Computed values

| Compound | Space group | Theory | Remark | Energy of mixing from Ba4BiTe2Br and Ca4BiTe2Br in the I4/mmm structure [meV/atom] |
|---|---|---|---|---|
| Ba₃CaBiTe₂Br | Immm, No. 71 | DFT (PBEsol) | doubtful: the cell and its end members may not have kept one structure | 34.70 |